According to HSE06-D3(BJ)//r2SCAN+rVV10, the reaction O-H* + RuCp2 → O-Ru(C5H5)* + CpH (first ligand exchange) on α-cristobalite SiO2(101) with 4.9 single silanols per nm² (1.63 nm² cell) (remark: r2SCAN+rVV10 missed its lab check on barriers) has an Ea from the adsorbed state of 2.07 eV, a transition state energy with respect to the isolated reactants of 1.18 eV, a backward barrier from the adsorbed products of 0.60 eV and an overall kinetic barrier for reaction and desorption (largest cumulative climb between any state and a later one) of 3.11 eV.

At the r²SCAN level, an In atom (bonded to 5 O at 2.05 to 2.42 Å) in amorphous InGaZnO4 (defect-free, quenched sample 6) (remark: such values missed their lab check, which had only other elements; a learned potential made the glass) shows a ¹¹⁵In nuclear quadrupole coupling constant (C_Q) of 229 MHz and a quadrupolar asymmetry of 0.18.